First-principles data

Q: What does DFT-PBEsol give for B$_6$Co$_{21}$Mn$_2$ [No. 225]?
A: The density of electronic states g(E) within roughly 0.4 eV on either side of the Fermi level is 1.223 states/eV per atom, the spin polarization near the Fermi level is -20.20 % and the largest local spin magnetic moment μ$_{spin}$ is 2.345 Bohr magnetons.

Q: What does DFT-PBEsol give for BrK$_3$O [No. 127]?
A: The formation enthalpy is -1.39 eV atom⁻¹.